First-principles data

MnFe2TcO6 (R3) / r2SCAN+U / E_form: -1.79 eV per atom
Fe₂TiAs (I4/mmm, No. 139) / PBE / density: 7.94 g/cc / atomisation energy per atom: 4.86 eV per atom / N(E_F): 0.34 per eV per atom
Sr₂Ba₂As₂Te (P6₃/mmc, No. 194) / r2SCAN+rVV10 / cell volume per atom: 38.5 Å³/atom
V₄B₅C (Cmcm, No. 63) / PBE / magnetization M: 0.00 μB/atom